UC5O6N2H2(1 0 0) surface (space group C2/c) / r2SCAN+rVV10 / surface formation energy: 0.12 J m-2
GaZrY(0 0 1) surface (space group I4/mmm) / r2SCAN meta-GGA / surface formation energy: 0.87 J m-2